## 4H-SiC, Si_C-V_C pair, C(k) and C(k) sites, total magnetization 0 μ_B (q = +2) and 1 μ_B (q = +1)
DD-r²SCAN results
remark: such values missed their lab check
vertical transition energy for radiative electron capture, initial charge state +2: 1.65 eV
Franck-Condon photoionization energy for electron release from charge +1: 2.74 eV
Eem^vert (h⁺ capture, initial q = +1): 0.76 eV
vertical photoionization energy for hole emission from charge state +2: 1.85 eV

## Zn2SnO4 (P4122) with Cl at 3.1×10²¹ cm⁻³ on 6.25% of O sites, periodic array of neutral dopants, site beside 3 Zn and 1 Sn, at the undoped r2SCAN lattice, no spin-orbit coupling
LAK on r²SCAN geometries results
remark: the same calculation in HSE06 missed its lab check
optical effective mass along the c axis (undoped host, rigid bands, same electron concentration): 0.566 m_0
basal-plane (⊥ c) electron conductivity mass of the pristine host under equivalent rigid-band n-type doping: 0.579 m_0

## amorphous gallium zinc oxide with an atomic Ga:Zn ratio of 2:1, Ga atom (bonded to 4 O at 1.80 to 1.88 Å), pristine, quenched model 8
LAK on r²SCAN geometries results
remark: such values missed their lab check; a learned potential made the glass
NQCC C_Q for Ga-71: -18.3 MHz

## clean monoclinic ZrO2(-111) surface, I atom (in I3Ti; bonded to Ti) of reacted TiI4 (split into I3Ti (on O and Zr) and I (on Zr)), adsorbed at an areal density of 0.75/nm²
r²SCAN ΔSCF on r²SCAN+rVV10 geometries results
remark: not checked against measurements; other products may be lower
core-level I 3d5/2 binding-energy shift (relative to I bonded to Ti in gaseous titanium tetraiodide): -2.24 eV
initial-state part of the I 3d5/2 shift (relative to I bonded to Ti in gaseous titanium tetraiodide): -1.26 eV
final-state (screening) part of the I 3d5/2 shift (relative to I bonded to Ti in gaseous titanium tetraiodide): -0.98 eV

## gaseous Si(NHMe), name: (methylamido)silicon
binary-encounter-Bethe (BEB) theory on G0W0 levels//ωB97X-D3(BJ) results
remark: this method missed its lab check
σ_max (total electron-impact ionization): 9.69 Å²

## pristine Cu(100), Ge atom (in GeH3; bonded to 3 H, and to 4 Cu of the surface) of reacted GeH4 (split into GeH3 (on Cu) and H (on Cu)), adsorbed at an areal density of 0.99/nm²
r²SCAN+rVV10 results
remark: other products may be lower
smallest bond length d(Ge–H): 1.53 Å
longest Ge–H bond: 1.69 Å
shortest Ge–Cu_surf bond distance: 2.48 Å
longest Ge–Cu bond length to the surface: 2.49 Å
height h above the top non-H atom of the adsorbate-free slab: 1.7 Å

## amorphous ZrO2 on amorphous Al2O3, O atom (bonded to 3 Al at 1.77 to 1.83 Å; 1.9 Å from the defect's centre; 3.2 Å into the amorphous Al2O3 from the interface) at an O vacancy (charge +2; 4.2 Å into the amorphous Al2O3 from the interface) in a stack
DFT-HSE06 results
remark: one small model of the interface; includes a wider rearrangement of the stack
q_IAO(O) in the ground state: -0.90 e

## rutile SnO2 (P4_2/mnm), Pt_Sn, charge +1, spin 1/2, about D2h symmetry
DD-PBE0 on HSE06 geometries results
net spin magnetization summed over all O sites: 0.56 electrons
net spin magnetization summed over all Pt sites: 0.45 electrons
net spin magnetization summed over all Sn sites: -0.01 electrons

## amorphous SiO2 presenting 1.4 free OH per nm², reaction Si* + WCl6(g) → [1 W in Si's place, with 2 Cl adsorbed]* + SiCl4(g) at a top Si atom (originally bonded to 4 O), surface area of 1.45 nm² per cell
HSE06-D3(BJ)//r²SCAN+rVV10 results
remark: not checked against measurements; a state may be metastable; another Si also takes a fifth neighbour, which the equation doesn't show; one patch of a glass that a learned potential made; the site is in a strained three-membered ring; the surface is metastable, as it has a lower form
reaction energy for the conversion step: -1.42 eV

## surface reaction SiH3Cl* → SiH2Cl* + H* over NiSi(111) (Ni/Si termination) at a Me-amd coverage of 1.9 per nm², 1.54 nm² cell, Me-amd: N,N'-dimethylacetamidinate
RPBE//rev-vdW-DF2 results
remark: the layer rearranges into a higher form than its reference, and a lower one may exist; the search may have missed a lower arrangement of the layer; the barrier may be too low, as DFT didn't follow the whole path; getting through the layer probably has a higher barrier; the clean surface's cell may differ in width; the clean surface's value is doubtful; it binds differently on the clean surface
ETS(covered) − ETS(clean), both relative to the gas phase: -0.33 eV

## free-standing Hf0.5Zr0.5O2 slab (parent phase: tetragonal P42/nmc, orientation: (101), cation layers: 6), indexed on a 3.6 × 3.6 × 5.2 Å cell, Hf and Zr in alternate planes, 1×2 cell, bare, doped with 2 La for Hf and 1 O vacancy per 90 Å² cell, dopants in the outermost cation layer at the face with the lower vacuum level before doping
r²SCAN on r²SCAN+rVV10 geometries results
remark: not checked against measurements
La dopant formation energy with hexagonal La2O3 as source and monoclinic HfO2 as sink: -1.531 eV per La
doping-induced change in the work function difference between faces (initially higher vacuum-level face minus initially lower): 0.67 eV

## TiSi2 (Fddd), free-standing (010) slab, 3.09 nm thick,, 45-atomic-layer slab, Si termination on both sides, each truncated 0.72 Å above the underlying Ti layer, axes chosen so that a < b < c
DFT-r2SCAN results
density of states at the Fermi level: 0.393 states/(eV atom)